First-principles data

HfMnAg [I4mm]
functional: MACE-MPA-0 (machine-learned potential)
remark: doubtful: it relaxed to a cell whose proportions differ from the given one's by over 8%
formation energy: 0.1 eV atom⁻¹

In$_3$Pt$_2$ [No. 164]
functional: r²SCAN
formation energy: -0.6 eV atom⁻¹

MoNi2Ag [P4/mmm]
functional: r²SCAN
formation energy: 0.1 eV atom⁻¹

ScTi3P2 [I4mm]
functional: r²SCAN+SOC
formation energy: -1.2 eV atom⁻¹